With GGA-PBEsol, we obtain for the band of the C-C stretch of CH bonded to two C and Hf (mixed with the bend of CH bonded to two C and Hf; the higher in wavenumber of 2 such; 4 modes per cell) at the reacting site after the step O-H* + HfCp2Cl2 → O-Hf(C5H5)2Cl* + HCl on α-cristobalite SiO₂(101) slab bearing 4.9 single silanols (≡Si-OH) per square nanometer of surface (1.6 nm² cell) (remark: the product may have lower forms) a mean length of the stretching bonds of 1.418 Å.

With r2SCAN+rVV10, we obtain for the band of the Mo-S stretch of S bonded to Ge and Mo (one mode per cell) at the reacting site after the step S-H* + MoO2Cl2 → S-MoO2Cl* + HCl on Ge(100)-(2×1), with one SH and one H on each dimer, and every SH on the same side of the row (1.3 nm² cell) (remark: the product may have lower forms) a mean length of the stretching bonds of 2.262 Å and a Cartesian force constant between the bond's two atoms (along the bond) of 15.1 eV/Å².

With r2SCAN+rVV10, we obtain for the band of the symmetric C-H stretch of CH3 bonded to C (mixed with the symmetric C-H stretch of CH2 bonded to two C; one mode per cell) at the reacting site after the step O-H* + Si(nPr)Cl3 → O-Si(nPr)Cl2* + HCl on hydroxylated monoclinic HfO₂(1̄11) with terminal and bridging OH densities of 2.3 and 2.3 nm⁻² respectively (1.3 nm² cell) (remark: the product may have lower forms) a mean length of the stretching bonds of 1.094 Å, a Cartesian force constant between the bond's two atoms (along the bond) of 29.6 eV/Å² and a share of the named motion in the band of 76 %.

With r2SCAN+rVV10, we obtain for the band of the N-H stretch of weakly hydrogen-bonded NH bonded to three Al (the higher in wavenumber of 2 such; one mode per cell) at the reacting site after the step O-H* + MoO2Cl2 → O-MoO2Cl* + HCl on AlN(101̄0) surface with each top-layer Al capped by one OH and each top-layer N by one H (0.9 nm² cell) (remark: the product may have lower forms) a mean length of the stretching bonds of 1.025 Å, a Cartesian force constant between the bond's two atoms (along the bond) of 37.7 eV/Å² and a hydrogen-bond length from H to O of 2.22 Å.

Calculations on the band of the antisymmetric C-H stretch of CH2 bonded to O and Ru (one mode per cell) at the reacting site after the step OMe* → H2C=O* + H* (earlier: OMe is adsorbed alone) on pristine Ru(0001) slab (1.0 nm² cell) with GGA-PBEsol (remark: the product may have lower forms) yield a mean length of the stretching bonds of 1.107 Å.

Calculations on the band of the symmetric Si-H stretch of SiH2 bonded to two Si (one mode per cell) at the reacting site after the step Si2H6(g) → Si2H5* + H* (at two neighbouring top atoms (bare Si and bare Si)) on otherwise H-covered Si(111) (1.2 nm² cell) with rev-vdW-DF2 (remark: the product may have lower forms) yield a mean length of the stretching bonds of 1.502 Å.

Calculations on the band of the O-H stretch of OH bonded to two Al (mixed with the O-H stretch of weakly hydrogen-bonded OH bonded to two Al; one mode per cell) at the reacting site before the step O-H* + (O)2MoF4* → (O)3MoF3* + HF (earlier: MoF6 binds at O-H and loses F as HF, then the grafted group loses F as HF to another O-H) on OH-terminated α-Al₂O₃(0001) with 15.3 bridging OH nm⁻² (1.4 nm² cell) with GGA-PBEsol yield a mean length of the stretching bonds of 0.973 Å.

Calculations on the band of the antisymmetric N-C stretch of CH3 bonded to N (one mode per cell) at the reacting site after the step SiMe3(NMe2) → SiMe3* + NMe2* on pristine Al(111) slab (1.1 nm² cell) with rev-vdW-DF2 (remark: the product may have lower forms) yield a mean length of the stretching bonds of 1.452 Å.

Calculations on the band of the Si-N stretch of NH bonded to two Si (mixed with the Si-N stretch of NH2 bonded to Si; one mode per cell) at the reacting site before the step N-H* + Hf(NMe2)4 → N-Hf(NMe2)3* + HNMe2 on amorphous Si₃N₄ surface terminated with 4.3 NH₂ and 4.3 NH groups per nm² (1.2 nm² cell) with r2SCAN+rVV10 (remark: one small patch, and a learned potential made the glass) yield a mean length of the stretching bonds of 1.710 Å, a Cartesian force constant between the bond's two atoms (along the bond) of 21.1 eV/Å² and a share of the named motion in the band of 57 %.

Calculations on the band of the symmetric C-H stretch of CH3 bonded to C (2 modes per cell) at the reacting site before the step O-H* + O-SiH2(NEt2)* → (O)2SiH2* + HNEt2 (earlier: SiH2(NEt2)2 binds at O-H and loses NEt2 as HNEt2) on amorphous InGaZnO₄ surface model (OH coverage = 6.9 nm⁻²) (1.2 nm² cell) with r2SCAN+rVV10 (remark: one small patch, and a learned potential made the glass) yield a mean length of the stretching bonds of 1.093 Å and a Cartesian force constant between the bond's two atoms (along the bond) of 29.8 eV/Å².

With GGA-PBEsol, we obtain for the band of the O-H stretch of OH bonded to three Mo (one mode per cell) at the reacting site after the step H2O → OH* + H* (H2O dissociates at a bond to H) on pristine Mo(110) slab (1.1 nm² cell) (remark: the product may have lower forms) a mean length of the stretching bonds of 0.975 Å.

With rev-vdW-DF2, we obtain for the band of the symmetric Mo-O stretch of O bonded to Mo and three Zn (mixed with the Zn-O stretch of O bonded to Mo and three Zn; one mode per cell) at the reacting site after the step MoO2Cl2 → MoO2Cl* + Cl* on bare wurtzite-type ZnO(101̄0) (1.3 nm² cell) (remark: the product may have lower forms) a mean length of the stretching bonds of 1.986 Å.

With rev-vdW-DF2, we obtain for the band of the Mo-Cl stretch of Cl bonded to Cu and Mo (one mode per cell) at the reacting site after the step MoO2Cl2 → MoO2Cl* + Cl* on pristine Cu(110) slab (1.1 nm² cell) (remark: the product may have lower forms) a mean length of the stretching bonds of 2.355 Å.

Calculations on the band of the symmetric Co-O stretch of O bonded to three Co and Mo (mixed with the Mo-O stretch of O bonded to three Co and Mo; one mode per cell) at the reacting site after the step MoOCl4 → MoOCl3* + Cl* on pristine Co(0001) slab (0.8 nm² cell) with r2SCAN+rVV10 (remark: the product may have lower forms) yield a mean length of the stretching bonds of 2.035 Å, a Cartesian force constant between the bond's two atoms (along the bond) of 3.3 eV/Å² and a share of the named motion in the band of 73 %.

With r2SCAN+rVV10, we obtain for the band of the Hf-O stretch of O bonded to Hf and three Mg (mixed with the Mg-O stretch of O bonded to Hf and three Mg; one mode per cell) at the reacting site after the step O-H* + Hf(NMe2)4 → O-Hf(NMe2)3* + HNMe2 on MgO(111) hydroxylated to 13.1 bridging OH per nm² (0.9 nm² cell) (remark: the product may have lower forms) a mean length of the stretching bonds of 1.995 Å, a Cartesian force constant between the bond's two atoms (along the bond) of 14.1 eV/Å² and a share of the named motion in the band of 42 %.

Calculations on the band of the Ir-C stretch of CH3 bonded to Al and Ir (one mode per cell) at the reacting site before the step Cl* + AlMe2* → AlMe2Cl (earlier: AlMe2Cl monomer dissociates at its bond to Cl) on pristine Ir(111) slab (1.0 nm² cell) with GGA-PBEsol yield a mean length of the stretching bonds of 2.156 Å.